Relaxed structures from a DFT study of Ta on Ti's site in SrTiO3 (I4/mcm)

They can include metastable forms, forms that only their symmetry keeps from distorting, and reference structures, such as a clean host or a free molecule. Many lattices were held, and may come from another functional. Learned potentials proposed many of the starting structures, and made any amorphous part.

A supercell with the defect (78 O, 26 Sr, 1 Ta and 25 Ti atoms, charge +1), relaxed in r2SCAN:
130
Lattice="11.0356 -5.5178 0 8.2767 8.2767 3.913 -2.7588 2.759 11.7386" pbc="T T T"
O 8.299 -2.676 1.931
O 5.529 -0.069 1.932
O 11.048 -0.075 1.932
O 2.786 2.877 1.944
Sr 10.996 -2.757 1.977
Sr 2.76 -0.04 1.98
Sr 8.276 0.003 1.959
Sr 5.56 2.762 1.985
O 9.615 -4.183 3.846
O 4.095 1.335 3.832
O 9.613 1.328 3.839
O 15.127 1.328 3.849
O 1.34 1.442 3.815
O 6.856 1.44 3.841
O 12.369 1.446 3.83
O 9.598 6.834 3.846
O 6.843 6.966 3.812
Ti 8.268 -2.755 3.915
O 4.2 -1.425 3.938
O 6.961 -1.319 3.937
O 12.484 -1.314 3.949
Ti 5.514 0.006 3.913
Ti 11.038 0.005 3.887
Ti 8.285 2.763 3.912
Ti 13.796 2.768 3.917
O 9.733 4.082 3.94
O 15.254 4.081 3.947
O 6.97 4.206 3.935
O 12.493 4.214 3.933
Ti 5.503 5.506 3.913
Ti 11.037 5.522 3.908
Ti 8.25 8.242 3.91
O 9.723 -1.427 3.952
Ti 2.752 2.755 3.95
O 4.209 4.087 3.963
O 8.268 -2.832 5.847
O 5.527 0.076 5.845
O 11.055 0.094 5.848
O 2.761 2.679 5.847
O 8.29 2.695 5.847
O 13.79 2.694 5.848
O 5.546 5.605 5.845
O 11.055 5.591 5.845
O 8.265 8.202 5.843
Sr 11.028 -2.762 5.858
Sr 2.753 -0.005 5.868
Sr 8.267 0.008 5.851
Sr 13.799 0.012 5.863
Sr 5.522 2.759 5.873
Sr 11.037 2.772 5.857
Sr 16.545 2.76 5.87
Sr 8.276 5.513 5.869
Sr 13.796 5.515 5.87
O 9.608 -1.316 7.727
O 1.333 4.088 7.744
O 4.093 4.201 7.74
O 15.133 4.197 7.735
Ti 8.288 -2.739 7.823
O 6.848 -1.432 7.76
Ti 5.504 0.001 7.82
Ti 11.041 0.008 7.768
O 6.962 1.33 7.85
O 15.237 1.439 7.849
Ti 2.755 2.76 7.838
Ti 8.276 2.759 7.819
Ti 13.797 2.765 7.829
O 6.854 4.091 7.751
O 12.371 4.09 7.765
O 9.616 4.196 7.754
Ti 5.522 5.519 7.817
Ti 11.034 5.522 7.822
O 9.72 6.958 7.842
Ti 8.271 8.278 7.82
O 1.449 1.326 7.862
O 12.479 1.328 7.874
O 4.205 1.446 7.851
O 9.724 1.439 7.864
O 6.961 6.851 7.865
O 11.034 -0.103 9.749
Sr 8.234 0.006 9.738
Sr -0.001 2.717 9.744
Sr 11.032 2.81 9.74
Sr 2.803 5.524 9.741
O 8.312 -2.668 9.759
O 5.522 -0.063 9.758
Sr 2.757 -0.007 9.771
O 2.774 2.845 9.76
Sr 5.516 2.763 9.764
O 8.282 2.844 9.76
O 13.829 2.849 9.76
O 5.52 5.446 9.759
Sr 8.27 5.529 9.768
O 11.039 5.461 9.76
Sr 13.791 5.534 9.771
Sr 5.523 8.286 9.769
O 8.303 8.356 9.756
O 9.575 1.311 11.648
O 12.352 1.476 11.621
Ti 5.531 -0.007 11.737
Ta 11.041 0.005 11.724
O 4.08 1.316 11.666
O 1.321 1.463 11.659
O 6.834 1.461 11.659
Ti 2.791 2.727 11.744
Ti 8.241 2.794 11.724
Ti 13.822 2.803 11.738
Ti 5.501 5.53 11.734
Ti 11.028 5.519 11.737
O 4.076 6.834 11.67
O 9.601 6.837 11.674
O 6.841 6.968 11.654
O 12.361 6.966 11.663
Ti 8.271 8.273 11.729
O 9.746 -1.467 11.799
O 6.983 -1.301 11.757
O 4.227 4.07 11.77
O 9.738 4.069 11.768
O 15.25 4.08 11.789
O 1.489 4.225 11.778
O 6.981 4.219 11.77
O 12.496 4.215 11.761
O 6.967 9.723 11.755
O 13.781 2.677 13.668
Sr 11.035 2.808 13.715
Sr 8.275 5.534 13.692
Sr 13.786 5.53 13.687
O 5.531 5.597 13.671
O 11.053 5.592 13.673
O 8.279 8.217 13.67
Sr 5.522 8.275 13.69
